First-principles data

According to r²SCAN+U, the (110) face of GaVO4 (Cmcm, #63) (on: cation) (remark: with the H2O split) has an Ead of H2O on a metal(loid) cation of -2.40 eV.